r2SCAN-L gives HfZr15S8 (space group P3m1) a density of states within about 0.4 eV of the Fermi level of 0.517 states/eV per atom. DFT-PBEsol predicts that an indium atom occupying a palladium lattice site (In_Pd) in high-pressure cubic PdF2 (sublattice concentration 1/8) has a density of states within about 0.4 eV of the Fermi level of 0.748 states/eV per atom. DFT-PBEsol gives a boron atom occupying a carbon lattice site (B_C) in CaC2-type YC2 (sublattice concentration 1/16) a substitution energy of 0.51 eV. hybrid DFT (HSE06) gives the (11-20) facet of Mg2Cd2S3Te (space group P3m1) (8.4 Å thick film) a surface energy of 0.31 J/m2. DFT-PBEsol gives Sn2Te5 (space group C2/m) a volume of 33.1 Å³/atom. DFT (r2SCAN) gives PbCd5S6 (space group Pm) a lattice constant a of 7.094 Å, a lattice constant b of 4.203 Å and a lattice constant c of 10.63 Å. hybrid DFT (HSE06) gives the (11-20) surface of NaLi2LaP2 (space group P-3m1) (4.3 Å film) a surface energy of 0.72 J/m2. r2SCAN+SOC gives Ge substituting for Sn (8-fold site) in In5Ga2Sn4 (space group C2/m) (1 in 12) a density of states within about 0.4 eV of the Fermi level of 0.442 states/eV per atom. vdW-DF2 predicts that a neutral vacant rubidium site (Va_Rb) in Rb2RhF6 (space group P-3m1) (27-atom cell, μi = μi(pure element)) (remark: doubtful: it includes the strain energy of another functional's geometry) has a formation energy of 5.90 eV. DFT-PBEsol gives the (001) facet of Pd6CuGa5 (space group P2/m) (12.3 Å thick film) a density of states within about 0.2 eV of the Fermi level of 0.418 states/eV per atom. DFT (r2SCAN) gives a gallium atom occupying a tin lattice site (Ga_Sn) in UPt2Sn (space group P63/mmc) (sublattice concentration 1/8) (remark: doubtful) a substitution energy of 0.04 eV. r2SCAN+D3(BJ)-ATM+SOC predicts that a germanium atom occupying an arsenic lattice site (Ge_As) in In6P3As2Sb (space group P1) (sublattice concentration 1/6) (remark: doubtful: it includes the strain energy of another functional's geometry) has a substitution energy of 1.45 eV.